Ag2NiFeF7 (Imma): theory against experiment

Net moment
- expt.: 0.191 μB (saturation moment per atom, weberite type)
- calculated, r2SCAN+U: 0.273 μB/atom
- calculated, r²SCAN: 0.273 μB/atom
- calculated, PBE+U: 0.273 μB/atom